Simulation summary

orthorhombic Ga$_{3}$SbSe$_{2}$Br$_{2}$ [Imm2, no. 44] was studied in r²SCAN, where its CBM effective mass equals 0.37 mₑ.
tetragonal cadmium manganese selenide CdMnSe$_{2}$ [P-4m2, no. 115] was studied in r2SCAN+rVV10, where its CBM effective mass equals 0.24 mₑ.
orthorhombic PtGeS$_{3}$ [Pmma, no. 51] was studied in r²SCAN, where its CBM effective mass equals 0.31 mₑ.
LiCrS2 [R3m] was studied in r²SCAN, where its CBM effective mass equals 1.31 mₑ.